Calculated properties

Task: estimate the DFT (r2SCAN) result for rhombohedral KIO3 (space group R3m, No. 160).
Answer: formation energy -0.99 eV per atom
When KIO3 (monoclinic) is measured, the formation enthalpy is -121.5 kcal/mol (298 K).

Task: estimate the r2SCAN+rVV10 result for Sm3TiSb5 (space group P63/mcm, No. 193).
Answer: formation energy -1.07 eV per atom